DFT results

r²SCAN+rVV10 gives Cu2LaO4Sb2Te2 (#139) a La 5d electron count per atom (filled states) of 1.1, a barycentre of the filled part of the La 5d band referenced to the Fermi energy of -5.18 eV, a La 4f electron count per atom (filled states) of 0.2, a barycentre of the filled part of the La 4f band referenced to the Fermi energy of -3.93 eV, a Cu 3d electron count per atom (filled states) of 9.8 and a barycentre of the filled part of the Cu 3d band referenced to the Fermi energy of -2.83 eV. r2SCAN predicts that In2MnPd3 (#123) has a Drude plasma frequency of 5.86 eV, a root-mean-square Fermi velocity of 7.60 ×10⁵ m/s, a ρ0 × λ of 11.2 ×10⁻¹⁶ Ω m², a minimum plasma frequency of 5.00 eV, a largest intraband plasma frequency of 6.25 eV and a resistivity × MFP along the best axis of 9.90 ×10⁻¹⁶ Ω m². r2SCAN predicts that Hf3Zr3RhBi2 (P-62m) has a nearest-neighbour Hf–Rh distance of 2.65 Å and a nearest-neighbour Zr–Bi distance of 3.04 Å. r²SCAN+U gives NaCuF3 (P21/c) a Bader partial charge averaged over Na sites of 0.91 e, a Bader partial charge averaged over Cu sites of 1.43 e and a Bader partial charge averaged over F sites of -0.78 e. r2SCAN gives Sc2Au2SnSi (Pm) a Bader partial charge averaged over Sc sites of 1.65 e, a Bader partial charge averaged over Au sites of -1.59 e, a Bader partial charge averaged over Sn sites of -0.05 e and a Bader partial charge averaged over Si sites of -0.07 e. r²SCAN+rVV10 predicts that I3Zr (#193) has a L* value of 49, a CIELAB a* (+ red, − green) of 1, a CIELAB b* of -12 and a CIELAB chroma of 12. r2SCAN predicts that GaMn5V4 (#123) has a mean V Bader volume of 12.0 Å^3, a mean Mn Bader volume of 14.7 Å^3 and a mean Ga Bader volume of 15.6 Å^3. r²SCAN+rVV10 gives Br8Na2Sn3 (#12) an energy spacing of the two uppermost valence bands of 0.17 eV. r²SCAN+U predicts that O5PW (#15) has a principal component of the electric field gradient at the tungsten site of 7.39 ×10²¹ V/m², an asymmetry parameter of the electric field gradient at W of 0.81, a principal component of the electric field gradient at the phosphorus site of 1.59 ×10²¹ V/m² and an asymmetry parameter of the electric field gradient at P of 0.99. r²SCAN+U gives Cl8Na6Ti (#166) a site-projected magnetic moment of Ti of 1.59 μ_B. r²SCAN+rVV10 predicts that Cl2GeS (#52) has a shear elastic modulus of 5.6 GPa, a modulus of elasticity of 13.4 GPa, a Poisson coefficient of 0.20, a density ρ of 2.72 g/cc, a bulk modulus of 7.3 GPa and a universal anisotropy index A^U of 0.79. r2SCAN predicts that La2AgAu (Pmc21) has an Au 5d electron count per atom (filled states) of 9.5 and a barycentre of the filled part of the Au 5d band referenced to the Fermi energy of -5.00 eV. r2SCAN gives BaCsCuF6 (#12) a cell volume per atom of 18.8 Å³ per atom. r2SCAN gives Zr6IrSn (Pm-3) a principal component of the electric field gradient at the zirconium site of 12.1 ×10²¹ V/m², an asymmetry parameter of the electric field gradient at Zr of 0.82, a magnitude of CQ(Zr) of 51.3 MHz, a frequency of the uppermost Zr NQR line of 14.0 MHz, a principal component of the electric field gradient at the iridium site of 0.00 ×10²¹ V/m² and a principal component of the electric field gradient at the tin site of 0.00 ×10²¹ V/m². r2SCAN gives RbEuF3 (R-3c) a nearest-neighbour Eu–F distance of 2.40 Å and a nearest-neighbour Rb–F distance of 2.79 Å. r2SCAN predicts that BCsO3Pb (#198) has a ∂Eg/∂p of -27.8 meV/GPa, a calculated ∂Eg/∂(ln V) of 0.51 eV and a bulk modulus of 18.5 GPa. r²SCAN + spin-orbit coupling gives F5La3O2 (#62) a valence-band spin splitting of 0.00 meV, a valence-band spin-splitting coefficient α of 0.00 eV Å, a conduction-band spin splitting of 0.00 meV and a CB spin-splitting coefficient α of 0.00 eV Å. r2SCAN gives ScAuIn2 (I4/mmm) a Drude plasma frequency of 4.72 eV, a root-mean-square Fermi velocity of 7.77 ×10⁵ m/s, a ρ0 × λ of 17.8 ×10⁻¹⁶ Ω m², a minimum plasma frequency of 3.47 eV, a largest intraband plasma frequency of 5.24 eV and a resistivity × MFP along the best axis of 14.7 ×10⁻¹⁶ Ω m². r²SCAN+rVV10 predicts that Bi2GeLa4Se (#10) has a mean La Bader volume of 24.6 Å^3, a mean Ge Bader volume of 38.4 Å^3, a mean Bi Bader volume of 45.1 Å^3 and a mean Se Bader volume of 35.8 Å^3. r²SCAN+rVV10 gives Ac2PuS6Tl3 (#12) a magnetization M of 0.00 μB/atom. r²SCAN+rVV10 shifted to the HSE06 gap predicts that Ag2CaSb2Sr (#164) has a zero-frequency electronic refractive index of 3.55, an ion-clamped dielectric constant of 12.6, an index of refraction at 589 nm of 4.67, a long-wavelength refractive-index anisotropy of 0.411, a birefringence Δn at 589 nm of 0.113 and a direct optical absorption onset E_onset at 1 μm⁻¹ of 1.09 eV. r2SCAN predicts that F8H2IrNa2 (#12) has a site-projected magnetic moment of Ir of 0.51 μ_B. r2SCAN gives SiYZn (#194) a R(450 nm) of 41 %, a R(550 nm) of 48 %, a R(633 nm) of 50 % and a R(650 nm) of 50 %. r2SCAN predicts that AuCoV6 (#200) has an abs. cross section per particle volume (small sphere in water, 400–700 nm) of 11 μm²/μm³ and an abs. cross section per particle volume (small sphere in water, 700–1350 nm) of 2.7 μm²/μm³.